Calculated properties

When a Zn atom (bonded to 4 O; 3.45 Å from the defect) at interstitial H (charge +1; as a hydroxyl; nearest metals Zn at 2.3 Å, Zn at 2.4 Å, Zn at 2.6 Å, Zn at 2.7 Å and Zn at 2.8 Å) in In-Zn-O in the amorphous phase (In:Zn at. ratio 1:5) is calculated with DFT-r2SCAN (remark: such values missed their lab check; a learned potential made the glass; includes a lasting rearrangement of the glass), the quadrupole coupling C_Q of ⁶⁷Zn is 13.6 MHz and the field-gradient asymmetry η is 0.56.
When a Zn atom (bonded to 5 O; 3.54 Å from the defect) at an O vacancy with one H 2.7 Å away (charge -1; as H on metal; the missing O was bonded to 1 In and 3 Zn; the metals nearest to the vacant site are In at 1.4 Å, Zn at 2.2 Å, Zn at 2.4 Å, Zn at 3.0 Å and In at 3.2 Å) in a-InGaZnO4 is calculated with DFT-r2SCAN (remark: such values missed their lab check; a learned potential made the glass; metals trap two of the electrons, and in HSE06 such forms are almost never as stable as charge +1; includes a lasting rearrangement of the glass; the sign means little, as η is near 1), the quadrupole coupling C_Q of ⁶⁷Zn is -7.9 MHz and the field-gradient asymmetry η is 0.96.